Al2BN2P in Imm2; r²SCAN; average volume per atom: 11.1 Å³ per atom
Mn₃Ni₂ intermetallic in Immm, no. 71; PBEsol+SOC (remark: doubtful); density of states N(E) averaged over approximately EF ± 0.2 eV: 1.622 states/eV per atom; largest atomic spin magnetic moment: 0.001 Bohr magnetons